Crystal & Symmetry & System & Functional & Remark & Result \\
\hline
ordered Ta$_{0.5}$Nb$_{0.5}$Co$_2$ & R$\bar{3}$m & [1$\bar{1}$00] axis strained uniaxially by -3% & PBEsol & - & atomic volume 12.0 Å³/atom \\
BiGaS$_3$ & R3c & at 0.5 GPa & PBEsol & - & atomic volume 21.7 Å³/atom \\
LiOH & P4/nmm & +2% biaxial strain in the (001) plane & GW (G0W0 from PBE) & - & computed VBM–CBM gap 7.40 eV \\
Sr$_2$Cu$_3$InO$_7$ & Pmmm & at 8 GPa & PBE & - & atomic volume 11.9 Å³/atom \\
TiSSe & P3m1 & - & PBE+D3(BJ) & without LO-TO splitting & top zone-centre optical mode 358 1/cm \\
Ge$_2$CO$_2$ & I$\bar{4}$m2 & (001) in-plane biaxial strain of -1.6% & HSE06@PBE & - & computed min. direct gap 2.841 eV \\
ordered Ge$_{0.5}$Si$_{0.5}$O$_2$ & Imm2 & at 5 GPa & LDA & - & computed min. direct gap 4.494 eV \\
CoPd$_6$Si & P4/mmm & - & LDA & - & DOS near E$_F$ (about ±0.4 eV) 1.077 states/eV per atom; largest local spin magnetic moment μ$_{spin}$ 1.951 μB \\